First-principles data

BLYP gives LaLu5N6 (C2/m, monoclinic) (remark: doubtful: it includes the strain energy of another functional's geometry) a heat of formation of -1.65 eV/atom.